First-principles data

## Pb2ZnGe2O7 [P-421m]
DFT-PBEsol results
m_e*: 0.39 m_e